At the r²SCAN level, Ag₃F₈Ir (C2) shows a NN Ir–F separation of 1.91 angstrom and a NN Ag–F separation of 2.12 angstrom.